{"compound": "SrPb2Br6", "space_group": "R-3m, no. 166", "method": "r2SCAN+rVV10", "splitting of the top two valence bands [eV]": 0.15}